Simulation summary

The reaction O-[C4H12NSi]* + Hf(MeCp)2Me(OMe) → O-Hf(MeCp)2(OMe)* + [C4H12NSi]Me (Hf(MeCp)2Me(OMe) = methoxo(methyl)bis(methylcyclopentadienyl)hafnium) at a full inhibitor layer of bis(dimethylamino)dimethylsilane (bound by SiMe2(NMe2)2 + H* → SiC4H12N* + C2H7N; 2.1 per nm²), less one molecule per cell, on amorphous SiO2 with 4.1 OH/nm² (surface cell area 1.45 nm², p = 10 Pa) was studied in transition-state theory on HSE06-D3(BJ)//r²SCAN+rVV10 (remark: not checked against measurements; a higher saddle may lie on the way; from a constrained structure, not a true saddle; one patch of a glass that a learned potential made; the reference layer relaxed to a lower form; the slab has a lower form; with estimated vibrations), where its log10(net TOF / s⁻¹) at 150 °C, without competing reactions equals -29.6, its log10(net TOF / s⁻¹) at 250 °C, without competing reactions equals -24.7 and its log10(net TOF / s⁻¹) at 350 °C, without competing reactions equals -21.3.
Within DFT-r2SCAN, an O atom (bonded to 2 In, 1 Ga and 1 Zn; 2.57 Å from the defect) at interstitial H (charge -1; as a hydroxyl; nearest metals Ga at 2.4 Å, Zn at 2.5 Å, Zn at 2.5 Å, Zn at 2.7 Å and Ga at 2.7 Å) in amorphous oxide with a metal composition of In:Ga:Zn = 1:3:2 (remark: such values missed their lab check; a learned potential made the glass; metals trap two of the electrons, and in HSE06 such forms are almost never as stable as charge +1; includes a lasting rearrangement of the glass) is found to have a ¹⁷O quadrupole coupling C_Q (eQV_zz/h) of -4.17 MHz and a quadrupolar asymmetry parameter η_Q of 0.51.
LuRu (Pm-3m) (averaged over orientations, single crystal with fully diffuse surfaces) was studied in PBEsol + a Boltzmann size-effect model (remark: not checked against measurements; its bulk resistivity comes from a calculation that missed its lab check), where its 295 K resistivity of a square nanowire, 5 nm × 5 nm cross-section equals 23.4 μΩ·cm, its 295 K resistivity of a square nanowire, 10 nm × 10 nm cross-section equals 16.2 μΩ·cm, its 295 K resistivity of a square nanowire, 20 nm × 20 nm cross-section equals 12.5 μΩ·cm and its 295 K resistivity of a square nanowire, 50 nm × 50 nm cross-section equals 10.4 μΩ·cm.
Within r²SCAN+rVV10, Si(110):H (one H per top Si atom) after 7.2 nm⁻² of the H is displaced by Br (A = 1.25 nm² per surface cell) (remark: a rebuilt layer, which a real surface needn't reach; from a provisional projection) is found to have an ICOHP(Br-Si), mean for added Br bonded to 1 Si of -6.39 eV and an average Br–Si ICOBI of added Br atoms coordinated to 1 Si of 0.93.
Within vdW-DF2, Ti(OMe)4 adsorbed on bare Rh(111) (molecular adsorbate, areal density 1.01 nm⁻²) is found to have a shortest Ti_ads–Rh_surf bond distance of 2.48 Å.
the gas-phase dissociative electron attachment e⁻ + Al(NEtMe2) → Al⁻ + NEtMe2 was studied in B2GP-PLYP-D3(BJ)//ωB97X-D3(BJ) (remark: not checked against measurements), where its E_th (thermochemical, 0 K) equals 0.36 eV.
Within HSE06 on r²SCAN geometries, an O atom (bonded to 2 In and 1 Ga at 1.85 to 2.26 Å) in amorphous oxide with a metal composition of In:Ga:Zn = 2:1:1 (pristine, quenched model 4) (remark: such values missed their lab check; a learned potential made the glass) is found to have a ¹⁷O quadrupole coupling C_Q (eQV_zz/h) of 5.53 MHz.
Within transition-state theory on r²SCAN+rVV10, H2O adsorbed on a full inhibitor layer of aniline (bound by aniline → C6H6N* + ½ H2; 2.0 per nm²) on bare tungsten(110) (surface cell area 1.48 nm², p = 10 Pa) (remark: this method missed its lab check on layers' densities and losses; includes a rearrangement of the surface) is found to have a log10 of the equilibrium fractional coverage of the molecular (non-dissociated) precursor state at 250 °C, ignoring its reactions of -4.4.
An unsupported 0.49-nm-thick nanosheet with (11-20) faces, made of Co (P6_3/mmc) (4-atomic-layer film with current flowing along [0001] at 300 K) was studied in DFT-PBEsol (remark: not checked against measurements), where its G_ball/W equals 6.97 G₀/nm, its area-normalized ballistic conductance equals 1.10 ×10¹⁵ S/m², its conductance per unit cross section relative to bulk in the ballistic limit equals 0.794, its conductivity relative to bulk at the same constant relaxation time equals 0.832 and its majority-spin fraction of the ballistic conductance equals 49 %.
Within r²SCAN-D4/SMD//B3LYP-D4, aqueous-phase Si–N bond breaking by HF in silicon nitride modeled by the Si(NHSiH3)3-NH2 cluster (3 additional explicit H₂O, etchant at 1 mol L⁻¹, associative reaction path) (remark: this method missed its lab check; the change with temperature is unreliable; ωB97M-V's Si-N barriers are far below those from measured etch rates) is found to have a base-10 logarithm of the per-bond Eyring rate in s⁻¹ at 80 °C and an etchant concentration of 1 mol L⁻¹ of 9.3.
Hf0.5Zr0.5O2 (polar orthorhombic, Pca2_1) with La on 6.25% of cation sites and O-site vacancies of which 1.56% of O sites are compensating and 1.56% uncompensated (mechanically free, single Hf15Zr15La2O62 SQS, monodomain, long axis as 1, polarization as 3, sign of P taken from the fluorite reference) was studied in r²SCAN+rVV10 (remark: not checked against measurements; the gap is narrow, which makes responses unsure), where its stiffness tensor element c44 equals 88 GPa, its stiffness tensor element c55 equals 82 GPa and its stiffness tensor element c66 equals 113 GPa.
thermal atomic layer deposition of Mo on Mo(110) from MoF5 and CH3OH, with MoF5 dosed first (doses: 10 Pa for 2 s then 100 Pa for 10 s, with 5 s purges) was studied in a mean-field microkinetic model on RPBE//rev-vdW-DF2 (worse than guessing on published processes) (remark: this model missed its lab check; saturation is unsure, as dense layers rebuild the surface; etching, with solid Mo2C favoured; that may be false, as this functional puts deposition too far uphill; etching may be this functional's error), where its net Mo atom uptake per ALD cycle at 400 °C equals -0.52 atoms/nm².